Computed values

With r2SCAN+rVV10//rev-vdW-DF2, we obtain for CH2CHC adsorbed on Ru(10-15) (remark: the same calculation in rev-vdW-DF2 missed its lab check) a formation energy w.r.t. CH<sub>4</sub>(g) + H<sub>2</sub>(g) of 1.86 eV. With HSE06, we obtain for an O vacancy holding two H in amorphous InGaZnO4 (cooled at 270 K/ps) (mean over sites, Fermi level at the conduction band minimum, against ½O2 and ½H2) (remark: a learned potential made the glass; not checked against measurements) an E<sub>form</sub>, charge state +2 of 2.59 eV and an E<sub>form</sub>, charge state 0 of 3.63 eV. Calculations on cyclo[CH2CH2CH2CHCHCH] adsorbed on Mo(110) with optB88-vdW//rev-vdW-DF2 (remark: the same calculation in rev-vdW-DF2 missed its lab check) yield a formation energy w.r.t. CH<sub>4</sub>(g) + H<sub>2</sub>(g) of 3.77 eV. Calculations on cyclo[C(CHC)CHCHCHCH] adsorbed on Rh(111) precovered with 3.0 I per nm² (1.01 nm² cell) with rev-vdW-DF2 (remark: this method missed its lab check on clean surfaces) yield a formation energy w.r.t. CH<sub>4</sub>(g) + H<sub>2</sub>(g) of 6.49 eV and a ΔE<sub>ads</sub> relative to the clean surface (positive = weaker adsorption) of 0.44 eV. With optB88-vdW//rev-vdW-DF2, we obtain for CHNC adsorbed on Ir(111) (remark: the same calculation in rev-vdW-DF2 missed its lab check) a formation energy (gas-phase references: CH<sub>4</sub>, NH<sub>3</sub>, H<sub>2</sub>) of 3.46 eV. With optB88-vdW//rev-vdW-DF2, we obtain for cyclo[CH(SiH2)CHCHCHCH] adsorbed on Si-terminated C54-TiSi2(111) (remark: the same calculation in rev-vdW-DF2 missed its lab check) a formation energy (gas-phase references: SiH<sub>4</sub>, CH<sub>4</sub>, H<sub>2</sub>) of 5.27 eV. With rev-vdW-DF2, we obtain for SiCl<sub>2</sub>I(ads) on hex. MoSi<sub>2</sub>(10-11) (Si-term.) (remark: this method missed its lab check; the surface itself rearranges; some starts fell apart, so it may be short-lived) a formation energy with HCl(g), SiH<sub>4</sub>(g), HI(g) and H<sub>2</sub>(g) as reference species of -3.33 eV. Calculations on NiCp adsorbed on Al/Ni-terminated NiAl(110) precovered with 3.2 I per nm² (in-plane cell area 0.94 nm²) with RPBE//rev-vdW-DF2 (remark: the same calculation in rev-vdW-DF2 missed its lab check on clean surfaces) yield a formation energy relative to Ni(s), CH<sub>4</sub>(g) and H<sub>2</sub>(g) of 6.22 eV and a ΔE<sub>ads</sub> relative to the clean surface (positive = weaker adsorption) of 0.06 eV.